Simulation summary

Task: estimate the hybrid DFT (HSE06) result for I substituting for Se in Cu3SbSe4 [P-43m] (1 in 16).
Answer: energy of substitution 0.30 eV

Q: What does MACE-MPA-0 (machine-learned potential) give for Mn2ZnC [R3m]?
A: The lowest zone-center optical phonon frequency (negative if imaginary) is 106.2 cm⁻¹.

Q: What does r2SCAN+rVV10 give for a (010) slab of monoclinic Sr₂ScSbO₆ (8.5 Å thick)?
A: The ionization energy is 6.33 eV.

Task: estimate the HISS result for a Hf-on-Cu substitution in Cu3Au-type PtCu₃ (substitution level 1/24).
Answer: density of states within about 0.4 eV of the Fermi energy 0.181 states/eV per atom

Q: What does DFT (r2SCAN) give for a (110) slab of VMnRuZn [#216] (6.2 Å thick) (remark: doubtful)?
A: The surface energy γ is 1.95 J/m².

Task: estimate the DFT (LDA) result for a Ge-on-B substitution (next to 3 P and 1 Sb) in B₃P₂Sb [#44] (substitution level 1/27) (remark: doubtful: it includes the strain energy of another functional's geometry).
Answer: energy of substitution 2.07 eV

Task: estimate the DFT (r2SCAN) result for CsRb₃Pd₂Se₄ [#8].
Answer: Debye temperature from elastic constants 172.6 K

Q: What does r2SCAN+D3(BJ)-ATM give for Sr6Y3CdAg5 [Pmc21] (middle pair) (remark: doubtful: it includes the strain energy of another functional's geometry)?
A: The E_int of the pair (< 0 for attraction) is -0.044 eV.

Task: estimate the hybrid DFT (HSE06) result for the neutral N interstitial in Hf₅NiSb₃ [#193] (36-atom simulation cell).
Answer: density of states within about 0.4 eV of the Fermi energy 0.433 states/eV per atom

Task: estimate the SevenNet-0 (machine-learned potential) result for SrCo₄Ge₆ [#121].
Answer: elastic stiffness coefficient c44 33.70 GPa, Voigt-Reuss-Hill Poisson ratio ν_VRH 0.375, aggregate compressional wave velocity V_P 4.536 km/s, polycrystalline transverse sound velocity 2.029 km/s and Debye temperature from elastic constants 270.4 K

Task: estimate the hybrid DFT (HSE06) result for InGa4Al2N7 [Cm].
Answer: calculated largest E_g near the Fermi energy 2.224 eV and calculated gap between the highest occupied and lowest unoccupied levels 2.224 eV

Task: estimate the r2SCAN+rVV10+SOC result for a Mg-on-In substitution (site 2 of 2) in In₃Ga₂AlAs₆ [#3] (substitution level 1/6) (remark: doubtful: it includes the strain energy of another functional's geometry).
Answer: energy of substitution 0.17 eV

Task: estimate the DFT (r2SCAN) result for Y substituting for Ca in SrCaPI [R3m] (1 in 7).
Answer: a 4.392 Å, unit-cell parameter c 22.83 Å, average nearest-neighbor distance at the 3-coordinate dopant site 2.747 Å and relative variation of the volume per atom -1.609 %

Q: What does vdW-DF-C09 give for Ti₄MoCo₃ [#123] (remark: doubtful: it includes the strain energy of another functional's geometry)?
A: The formation energy per atom is -0.36 eV atom⁻¹.

Task: estimate the HSE06+D3 result for a sheet of InGaSe2 [Pmm2] (2 layers).
Answer: cleavage energy E_cl 0.19 J/m²

Q: What does DFT (r2SCAN) give for a (100) slab of Hf₂CoSn [#11] (5.4 Å thick)?
A: The surface energy γ is 1.40 J/m².